DFT results

With AM05, we obtain for tetragonal CuInSiTe<sub>4</sub> [I-4] a volume per atom of 31.5 Å3/atom. Calculations on CaB2HfO6 [R-3c] (-3.6% biaxial strain in the (0001) plane) with r²SCAN yield a lowest zone-center optical phonon frequency (negative if imaginary) of 41.61 1/cm, a mean clamped-ion dielectric constant of 3.186, a zero-frequency electronic refractive index (directional average) of 1.785 and a n<sub>e</sub> − n<sub>o</sub> of -0.078. Calculations on trigonal CNb<sub>2</sub> [P-3m1] (+0.8% biaxial strain in the (10-10) plane) with SevenNet-0 (machine-learned potential) yield an E<sub>strain</sub> of 1.809 meV/atom and a mean in-plane normal stress in the tension-positive convention of 2.462 GPa. With PBEsol+DMFT, we obtain for orthorhombic Al<sub>3</sub>Co [Cmcm] a largest persistent d-electron local moment in the paramagnet of 0.123 μB, a largest instantaneous d-shell magnetic moment of 1.348 μB and a quasiparticle mass renormalisation of 1.218. Calculations on tetragonal GaLi<sub>2</sub>O<sub>4</sub>V [I-4] with HSE06 yield a density of 3.718 g/cc, a mean nearest-neighbour distance of 1.894 angstrom, a lattice parameter a of 4.467 angstrom, a lattice constant c of 8.889 angstrom and a ⟨d⟩ from the V site to its 4 NNs of 1.896 angstrom. Calculations on monoclinic KS<sub>5</sub>Tl [Cm] (on the lattice of RbTlS5) with HLE16 yield a mean clamped-ion dielectric constant of 3.454 and a zero-frequency electronic refractive index (directional average) of 1.859. Calculations on rhombohedral LaSi<sub>6</sub>Y<sub>2</sub> [R-3m] with r²SCAN yield a volume per atom of 20.0 Å3/atom. With rVV10, we obtain for Mg6TeS5 [Cm] a volume per atom of 25.6 Å3/atom. Calculations on triclinic FeO<sub>7</sub>P<sub>2</sub>Zn [P1] with r²SCAN yield a volume per atom of 11.1 Å3/atom. Calculations on PbN3Cl [P21/m] (+0.8% uniaxial strain along [001]) with PBEsol yield a lowest zone-center optical phonon frequency (negative if imaginary) of 33.39 1/cm, a mean clamped-ion dielectric constant of 5.471 and a zero-frequency electronic refractive index (directional average) of 2.339. Calculations on orthorhombic CoO<sub>3</sub>Sr<sub>2</sub> [Immm] (on the lattice of Ca2CoO3) with rigid-ion Morse (force field) (remark: doubtful: it relaxed to a cell whose proportions differ from the given one's by over 8%; without LO-TO splitting) yield a maximum zone-center phonon frequency (no LO-TO splitting) of 693 1/cm. With HSE12, we obtain for cubic BaCd<sub>4</sub>La [F-43m] (on the lattice of BaMg4La) a calculated band gap of 0.00 eV.